compound, case, method, remark, isotropic ¹⁷O hyperfine constant a_iso [MHz], principal value of A(¹⁷O) with the smallest magnitude [MHz], principal value of A(¹⁷O) with the second-largest magnitude [MHz], ¹⁷O hyperfine tensor eigenvalue of greatest magnitude [MHz]
amorphous phase of InGaZnO4 (3 K/ps quench), "O atom (neighbours Ga at 1.85 Å (which has 4 O), Ga at 1.96 Å (4 O), In at 2.17 Å (6 O); 2.79 Å from the defect) at an O vacancy (charge +1; the missing O was bonded to 1 Ga and 2 Zn; nearest metals Ga at 1.5 Å, Zn at 2.0 Å, Zn at 2.0 Å, Ga at 2.9 Å and Ga at 3.0 Å)", LAK on r²SCAN geometries, not checked against measurements; a learned potential made the glass; this form is never the stable one in HSE06, -37.8, -27.8, -28.0, -57.6